DFT results

Crystal; Space group; Case; Theory; Remark; Result; experimental value
BaGa₂Ge₂; No. 164; (101̄1) slab, 10.0 Å slab; r2SCAN+rVV10; doubtful; work function 3.36 eV; -
PtNi₃; No. 12; (0 1 0) slab, 3.9 Å slab; GGA-PBEsol; -; specific surface energy 2.52 J/m^2; -
PdHg; No. 198; (1 1 0) slab, 11.0 Å slab; HSE; doubtful: it includes the strain energy of another functional's geometry; specific surface energy 0.81 J/m^2; -
Ag₃Hg₂In₃Te₄Se₄; No. 3; -; r²SCAN; -; volume per atom 31.3 Å^3/atom; -
La₅Cu₄Zn; No. 123; (1 1 0) slab, 7.6 Å slab; r²SCAN; -; work function 2.92 eV; -
CuIn₂AsS₂; No. 119; -; MACE-MPA-0+D3(BJ) (machine-learned potential); -; "G_VRH 21.22 GPa; modulus of elasticity (Hill average) 57.48 GPa; elastic modulus C11 101.9 GPa; elastic modulus C12 41.95 GPa; elastic modulus C13 56.72 GPa; elastic modulus C33 77.66 GPa"; -
Na2In2SiS6; Cc; Al substituting for Si, 1 in 4; HISS; doubtful; calculated largest spacing between adjacent energy levels near the Fermi level 2.104 eV; undoped Na2In2SiS6 (monoclinic, Cc): band gap = 3.27 eV
La2Ni2Ag; P4/mbm; (101) surface, 11.8 Å film; HISS; -; density of states N(E) averaged over approximately EF ± 0.2 eV 0.543 states/eV per atom; -
Co6Mg3Al2Si; Immm; -; r²SCAN; -; K0 162 GPa; -
GaAl₅As₄Sb₂; No. 156; aluminum-site lead (site 2 of 5), substitution level 1/20; r2SCAN+rVV10; doubtful: the moment doesn't fit the electron count, so bands are partly filled on this k-mesh; "total magnetic moment per cell 0.556 μ_B; maximum site-projected spin moment 0.057 μ_B"; -
LiSeAsS; Cm; (010) surface, 13.2 Å film; HSEsol; -; calculated bandgap 1.00 eV; -
MoPd3; I4/mmm; (100) surface, 7.7 Å film; r²SCAN; -; calculated bandgap 0.00 eV; -
VNiGa; No. 187; -; MACE-MPA-0 (machine-learned potential); -; "elastic modulus C44 43.95 GPa; Poisson's ratio from the Hill-averaged bulk and shear moduli 0.330; polycrystalline longitudinal sound velocity 5.407 km s⁻¹; aggregate shear-wave velocity VS 2.726 km s⁻¹; θD from elastic constants 390.0 K"; -
MnNiN₂; No. 122; -; r²SCAN; -; "lattice parameter along the a axis 4.273 Å; unit-cell edge length c 8.444 Å"; -
Tl₅BiTe₄; No. 12; (1 1 0) slab, 8.8 Å slab; HISS; -; calculated bandgap 1.55 eV; -
BeAl2SiN4; I-42m; Pb substituting for Al, 1 in 16; LAK; -; "calculated largest spacing between adjacent energy levels near the Fermi level 2.882 eV; calculated energy gap between occupied and unoccupied states 0.879 eV"; -
GaSF; Pnnm; sheet, 1 layer; rVV10; -; effective mass of electrons 0.34 mₑ; -
NbRhCoGa; No. 216; (1 1 0) slab, 4.3 Å slab; HSE; doubtful: it includes the strain energy of another functional's geometry; specific surface energy 2.34 J/m^2; -
WMoSe₂Te₂; No. 25; neutral vacant tellurium site (next to 3 Mo), supercell of 24 atoms; rVV10; -; calculated energy gap between occupied and unoccupied states 0.044 eV; -
anti-CdI2-type Ti₂O; -; titanium-site bismuth, substitution level 1/18; GFN1-xTB (tight binding); doubtful: it relaxed to a cell whose proportions differ from the given one's by over 8%; density of states N(E) averaged over approximately EF ± 0.4 eV 2.747 states/eV per atom; -
Cu₂InGaS₄; No. 121; copper-site silver, x_Ag = 25%; PBEsol+SOC; -; calculated energy gap between occupied and unoccupied states 0.161 eV; -
Na₄CdAs₂; No. 166; neutral vacant sodium site (9-fold site), supercell of 28 atoms; GGA-PBEsol; doubtful; "total magnetic moment per cell 0.255 μ_B; maximum site-projected spin moment 0.027 μ_B"; -
Sc₃NiAl₃Si₂; No. 189; (101̄0) slab, 17.0 Å slab; r²SCAN; -; calculated bandgap 0.00 eV; -
Gd2Ge2O7; C2/m; -; HSEsol; -; net magnetization 1.27 μB per atom; -
Au₄CuGa; No. 65; -; vdW-DF3-opt2; -; density of states N(E) averaged over approximately EF ± 0.2 eV 0.307 states/eV per atom; -
KHgTlTe; No. 216; tellurium-site bismuth, substitution level 1/8; DFT-LDA; -; "total magnetic moment per cell 0.983 μ_B; maximum site-projected spin moment 0.437 μ_B"; -
VMo₄Ge₃; No. 15; neutral vacant germanium site (next to 2 Ge and 8 Mo), 32-atom supercell, referenced to the pure elements; PET-MAD-S 1.6 (machine-learned potential); -; formation enthalpy 0.86 eV; -
Sc₄Pd₂AuAg; No. 166; neutral vacant palladium site, supercell of 32 atoms; GGA-PBEsol; -; density of states N(E) averaged over approximately EF ± 0.4 eV 0.881 states/eV per atom; -
SrCo₄Ge₆; No. 121; -; r²SCAN; -; calculated bandgap 0.00 eV; -
Sr2Ir2GaGe; P4mm; In substituting for Ge, 1 in 4; r²SCAN; -; density of states N(E) averaged over approximately EF ± 0.4 eV 0.426 states/eV per atom; -
In₂GaAs₂Sb; No. 164; gallium-site silicon, substitution level 1/4; r2SCAN+rVV10; doubtful: it includes the strain energy of another functional's geometry; energy of substitution 0.60 eV; -
MgAgZn₂; No. 119; (1 0 0) slab, 8.2 Å slab; r2SCAN+D3(BJ); -; density of states N(E) averaged over approximately EF ± 0.2 eV 0.322 states/eV per atom; -